FeZn3Te4 (P-42m) | LDA | net magnetic moment μ 0.0 μB/atom
Be₃ZnSe₃Te (Pm) | r²SCAN | lowest optical-branch frequency at the BZ center (negative for an imaginary mode) 60.15 cm⁻¹
B2 PdIn, +1.5% uniaxial strain along [111] | HSE06 | mean atomic volume 18 A^3/atom
InBN2 (P-4m2), -1.5% biaxial strain in the (110) plane | PBEsol | lowest optical-branch frequency at the BZ center (negative for an imaginary mode) 244.2 cm⁻¹ | average lattice thermal conductivity at 300 K 42.54 W/m-K | lattice thermal conductivity κ_⊥ (normal to c) at 300 K 45.72 W/m-K | κ_ph ∥ c at 300 K 36.18 W/m-K | lattice thermal conductivity (κ_xx + κ_yy + κ_zz)/3 at 300 K with one isotope per element 42.95 W/m-K
ordered Cd₀.₂₅Hg₀.₂₅Zn₀.₅Se (Amm2) | PET-OMat-S (machine-learned potential) (remark: without LO-TO splitting) | highest-frequency Γ mode without LO–TO splitting 187 cm⁻¹
Sr4GeSeI2 (P2/m) | HSE06 | calculated VBM–CBM gap 0.7 eV
ZrRuFeSi (F-43m) | SevenNet-0 (machine-learned potential) | C11 229.1 GPa | C12 163.0 GPa | C44 -10.89 GPa
ScMnNiPt intermetallic (F4̄3m) | HSE06 | mean atomic volume 16 A^3/atom
ordered MgS₀.₂₅Te₀.₇₅ (Cm), -1% biaxial strain in the (001) plane | PBEsol+D3(BJ) | strain-induced change in total energy 0.821 meV atom⁻¹ | direction-averaged in-plane stress σ_ip (positive for tension) -0.445 GPa
HgAl₄As₄Se (R3m) | PET-OMat-S (machine-learned potential) | formation energy -0.4 eV per atom
scandium zinc aluminum oxide ScZnAlO₄ (R3m), +1.2% uniaxial strain along [0001] | HSE06 | calculated lowest direct bandgap 4.991 eV
AuGaSe₂O₈ (C2/m) | LDA | calculated lowest direct bandgap 1.383 eV